Calculated properties

According to revPBE, the (11-20) surface plane of Li2TaNbO6 in #148 (7.8 Å film) (remark: doubtful: it includes the strain energy of another functional's geometry) has an E_surf of 1.03 J m-2. At the HSEsol level, the (100) surface of Mg2CdHg2S5 in I-4m2 (4.1 Å film) (remark: doubtful: the cells may differ in a second way, such as a distortion that only some of them made, so their differences needn't come from the stated change) shows a calculated direct gap Eg,dir of 2.792 eV. According to DFT-PBEsol, a neutral sodium vacancy (6-fold site) in Na3AlP2 in #15 (24-atom cell) has a greatest distance moved by any host atom of 0.445 Å. According to DFT-PBE, a neutral carbon interstitial defect in hexagonal close-packed Ti (36-atom cell) has a density of states within about 0.4 eV of the Fermi energy of 1.186 states/eV per atom. At the r²SCAN+rVV10 level, phosphorus-site carbon (next to 3 Ba and 6 Li) in LiBaP in #157 (1 in 9) shows a substitution energy E_sub of 5.21 eV. At the MACE-MPA-0 (machine-learned potential) level, Li2H2SO5 in #4 shows a formation energy from the elements of -1.81 eV/atom. In the lab, it shows a formation enthalpy of -1730 kJ/mol (monoclinic, 298 K). According to PBE+D3(BJ), an atomically thin sheet of ordered WSe1.5S0.5 in #8 (2 layers) (remark: doubtful) has an E_vac − E_VBM of 5.28 eV. At the DFT-PBE level, a neutral tellurium vacancy in ordered GeTe0.25Se0.75 in #160 (32-atom cell, from the pure elements) (remark: doubtful: it includes the strain energy of another functional's geometry) shows a formation energy of 1.08 eV. According to PBEsol+D3, carbon-site boron in SiCO4 in #4 (1 in 4) (remark: doubtful: it includes the strain energy of another functional's geometry) has a substitution energy E_sub of -2.45 eV. According to DFT-PBEsol, the (110) surface of zinc-blende GaN in F-43m (4.8 Å film) has a calculated band gap of 1.29 eV. As measured, bulk GaN (cubic, F-43m) has a band gap of 3.23 eV (300 K). According to DFT-PBEsol, YSc7In4N12 in #107 has a formation energy from the elements of -1.25 eV/atom. At the DFT-r2SCAN level, TaW2 in #164 shows a density of states within about 0.2 eV of the Fermi energy of 0.440 states/eV per atom. At the DFT-PBE level, the (11-20) surface of Zn2SeTe in P3m1 (4.2 Å film) shows a conduction band minimum below the vacuum level of 3.14 eV. At the AM05 level, the (10-11) surface plane of Ba2N in #166 (6.7 Å film) shows a density of states within about 0.2 eV of the Fermi energy of 0.412 states/eV per atom. At the DFT-PBEsol level, a (10-10) thin film of PtCrSb2 (about 7 Å thick, with Bi for the outermost Sb) shows a density of states within about 0.2 eV of the Fermi energy of 0.535 states/eV per atom, a spin polarization near the Fermi level of 23.22 % and a largest on-site spin moment of 2.962 Bohr magnetons. At the DFT-PBEsol level, the (11-20) surface plane of FePd in #166 (5.3 Å film) shows a density of states within about 0.2 eV of the Fermi energy of 0.857 states/eV per atom and a spin polarization near the Fermi level of -68.04 %. At the PBEsol+D3 level, Al2In4As5P in #1 (remark: doubtful: it includes the strain energy of another functional's geometry) shows an In6As5P–Al6As5P mixing energy (Cm endmembers as reference) of -0.292 meV per atom. According to DFT-PBEsol, Ti4Fe3Co in #229 has a volume per atom of 12.4 Å^3/atom. At the AM05 level, oxygen-site nitrogen in CuO in #131 (6.25% N) shows a density of states within about 0.4 eV of the Fermi energy of 0.528 states/eV per atom. According to DFT-PBE, a neutral titanium vacancy in TiSiO4 in #30 (24-atom cell) has a calculated max. energy gap near EF of 1.657 eV and a calculated HOMO-LUMO gap of 0.000 eV. According to PBE0, Bi2S3 in #12 has a calculated band gap of 1.77 eV. In the lab, Bi2S3 (Pnma) shows a band gap of 1.3 eV (direct). According to SevenNet-l3i5 (machine-learned potential), Hf2TaC3 in #164 has a volume per atom of 12.1 Å^3/atom. According to DFT-PBEsol, the (11-20) surface plane of ordered InP0.6Sb0.4 in #160 (6.5 Å film) has an E_vac − E_VBM of 4.97 eV. At the DFT-PBEsol level, aluminum-site lead (next to 4 Al and 8 Pt) in Pt5Al3 in #55 (1 in 12) shows a density of states within about 0.4 eV of the Fermi energy of 0.310 states/eV per atom. According to DFT-PBE, a neutral germanium-on-lead antisite in PbGe in #216 (32-atom cell) has a mean radial shift ⟨Δr⟩ of the defect's first neighbours (negative if inward) of -0.216 Å and a greatest distance moved by any host atom of 0.216 Å. According to PBEsol+D3, the (100) surface of orthorhombic ZnGeN2 in Pna21 (8.2 Å film) has a conduction band minimum below the vacuum level of 4.45 eV. At the PET-OMat-S (machine-learned potential) level, the (0001) surface plane of K3P in #194 (15.2 Å film) shows an E_surf of 0.19 J m-2. According to DFT-r2SCAN, Se substituting for As (site 5 of 6) in GaB5As6 in Cm (1 in 18) has an a of 13.00 Å, a b-axis length of 3.489 Å, a lattice parameter c of 8.306 Å, an average distance from the impurity site to the 4 nearest atoms of 2.148 Å and a relative variation of the volume per atom of 0.379 %. According to WC, Ir substituting for Pt (site 4 of 4) in Fe4Pt5Ni7 in Cmm2 (20% Ir) (remark: doubtful) has a total magnetic moment per cell of 18.24 Bohr magnetons. At the DFT-PBE level, the (010) surface plane of PdNiSi2 in #26 (11.7 Å film) shows an E_vac − EF of 4.35 eV. At the DFT-r2SCAN level, ScAlInGaO6 in #146 shows a volume per atom of 10.6 Å^3/atom. According to DFT-r2SCAN, the (111) surface plane of Cu3Au-type MnPt3 (20.1 Å film) has a magnetic moment of 1.16 Bohr magnetons per atom.